Simulation summary

Crystal & Space group & System & Method & Magnetic moment per atom [μ_B/atom] \\
\hline
tetragonal MnLi$_4$Na$_2$Cl$_8$ & I4/mmm & - & r²SCAN+rVV10 & 0.33 \\
Sr2LaRuO6 & R-3 & - & HSE06@PBE & 0.30 \\
AgCrTe2 & R3m & - & LDA & 0.76 \\
orthorhombic LaCeTe$_6$ & Amm2 & nanosheet, 2 monolayers & LDA & 0.06 \\